First-principles data

Ru (P63/mmc), free-standing 1.17 nm thick (10-10) film, 10-atomic-layer slab, both surfaces Ru-terminated and cut 0.78 Å above the next layer, T = 300 K, transport along [1-210], projected onto atomic spheres | DFT (r2SCAN) (remark: magnetic here, unlike the bulk, perhaps spuriously; functionals differ widely on its moments) | share of the ballistic conductance (layer 1 from the top) 11.6 % | share of the ballistic conductance (layer 2 from the top) 10.9 % | share of the ballistic conductance (layer 3 from the top) 9.7 % | share of the ballistic conductance (layer 4 from the top) 8.6 % | share of the ballistic conductance (layer 5 from the top) 9.3 %
Al3Sc (Pm-3m), free-standing 3.07 nm thick (111) film, 13 monolayers, 300 K, transport along [10-1], projected onto atomic spheres | DFT (r2SCAN) | share of the ballistic conductance (layer 1 from the top, Al/Sc) 8.8 % | share of the ballistic conductance (layer 2 from the top, Al/Sc) 8.1 % | share of the ballistic conductance (layer 3 from the top, Al/Sc) 6.3 % | share of the ballistic conductance (layer 4 from the top, Al/Sc) 6.6 % | share of the ballistic conductance (layer 5 from the top, Al/Sc) 8.0 % | share of the ballistic conductance (layer 6 from the top, Al/Sc) 8.2 %
Ag (Fm-3m), free-standing 3.05 nm thick (110) film, 21 monolayers, 300 K, transport along [1-10], projected onto atomic spheres | DFT (r2SCAN) | share of the ballistic conductance (layer 1 from the top) 4.5 % | share of the ballistic conductance (layer 2 from the top) 4.7 % | share of the ballistic conductance (layer 3 from the top) 4.8 % | share of the ballistic conductance (layer 4 from the top) 4.8 % | share of the ballistic conductance (layer 5 from the top) 4.8 % | share of the ballistic conductance (layer 6 from the top) 4.8 %
Ta (Im-3m), free-standing 1.73 nm diameter [111] nanowire, 37 atoms per unit cell, T = 300 K, transport along the wire axis, projected onto atomic spheres | DFT (r2SCAN) (remark: magnetic here, unlike the bulk, perhaps spuriously; functionals differ widely on its moments; its moments gain little, and may vanish with more k-points; the k-mesh may miscount a channel) | share of the ballistic conductance (on the undercoordinated atoms) 51.0 %
NiAl (Pm-3m), free-standing 1.29 nm diameter [100] nanowire, 32 atoms per repeat, as Al16Ni16, 300 K, current along the wire, by projection on atomic spheres | DFT (r2SCAN) | share of the ballistic conductance (on the undercoordinated atoms) 72.0 %
W (Im-3m), free-standing 0.67 nm thick (110) film, 3-atomic-layer slab, ordered N adsorption on the top side at 7 × 10¹⁴ atoms/cm², conduction along [1-1-1] at 300 K, site-projected within atomic spheres | DFT (r2SCAN) | share of the ballistic conductance (on the adsorbed N) 4.0 % | share of the ballistic conductance (layer 1 from the top) 31.2 % | share of the ballistic conductance (layer 2 from the top) 22.5 % | share of the ballistic conductance (layer 3 from the top) 42.3 %
MoP (P-6m2), free-standing 1.18 nm diameter [0001] nanowire, 24 atoms per unit cell, composition Mo12P12, T = 300 K, transport along the wire axis, projected onto atomic spheres | DFT (r2SCAN) (remark: another spin state competes) | share of the ballistic conductance (on the undercoordinated atoms) 60.0 %
CoAl (Pm-3m), free-standing 1.06 nm diameter [111] nanowire, 38 atoms per unit cell, composition Al19Co19, T = 300 K, transport along the wire axis, projected onto atomic spheres | DFT-PBEsol | share of the ballistic conductance (on the undercoordinated atoms) 76.0 %